a Ge dangling bond (backed by two Si and one Ge) with added OH near the interface of SiO2 on relaxed Si0.5Ge0.5(001) (0.5 Å into the Si0.5Ge0.5 from interface 2) was studied in DFT-r2SCAN (remark: one site in one model; shallow levels aren't counted; a lower structure may be missing), where its thermodynamically stable charge state for all Fermi levels in the Si0.5Ge0.5 gap equals 0.00 e.